Ag at the Σ3 CSL twist boundary on the (110) plane of bcc Mo, taking the place of molybdenum atoms, 1.19 solute atoms per square nanometre by LAK + Landauer transport (remark: the same calculation in r2SCAN missed its lab check on pure metals' clean boundaries; may not be converged) → segregation-induced change in GB specific resistance 0.094 fΩ m², resistance-area product 0.886 fΩ m², average reflection probability R 49.6 %, G/A (Landauer) 0.5601 ×10¹⁵ S/m²
B solute at the Σ9 (114)[1$\bar{1}$0] STGB in fcc Ir, interstitial impurity, 3.19 impurity atoms per nm² by LAK + Landauer transport (remark: the same calculation in r2SCAN missed its lab check on pure metals' clean boundaries; a lower structure may exist; may not be converged) → segregation-induced change in GB specific resistance -0.018 fΩ m², resistance-area product 0.552 fΩ m², average reflection probability R 52.7 %, G/A (Landauer) 0.9546 ×10¹⁵ S/m²
F solute at the fcc Al Σ3 (111)[1$\bar{1}$0] STGB (coherent twin), taking the place of aluminum atoms, 2.89 solute atoms per square nanometre by r2SCAN + Landauer transport (remark: this method missed its lab check on pure metals' clean boundaries; the solute hardly binds there; the solute's site lies off the boundary plane; may not be converged) → segregation-induced change in GB specific resistance 0.194 fΩ m², resistance-area product 0.330 fΩ m², average reflection probability R 31.6 %, G/A (Landauer) 0.9578 ×10¹⁵ S/m²
Σ = 13 (510)[001] symmetrical tilt grain boundary decorated with nickel in face-centred cubic Cu, taking the place of copper atoms, 3.07 solute atoms per square nanometre by PBEsol + Landauer transport (remark: the same calculation in r2SCAN missed its lab check on pure metals' clean boundaries; the solute hardly binds there; the solute's site lies off the boundary plane; may not be converged) → segregation-induced change in GB specific resistance 0.057 fΩ m², resistance-area product 0.169 fΩ m², average reflection probability R 16.0 %, G/A (Landauer) 0.9511 ×10¹⁵ S/m²
Mo at the Σ3 (111)[1-10] symmetric tilt grain boundary in bcc W, substituting for W, 2.87 solute atoms per nm² by r2SCAN + Landauer transport (remark: this method missed its lab check on pure metals' clean boundaries; may not be converged) → segregation-induced change in GB specific resistance 0 fΩ m², resistance-area product 1.47 fΩ m², average reflection probability R 55.4 %, G/A (Landauer) 0.3770 ×10¹⁵ S/m²
Zn substituting for Al at the Σ5 (310)[001] symmetric tilt grain boundary in L12 Al3Sc, 0.95 solute atoms per nm² by PBEsol + Landauer transport (remark: the same calculation in r2SCAN missed its lab check on pure metals' clean boundaries; may not be converged) → segregation-induced change in GB specific resistance 0.010 fΩ m², resistance-area product 1.76 fΩ m², average reflection probability R 50.6 %, G/A (Landauer) 0.2870 ×10¹⁵ S/m²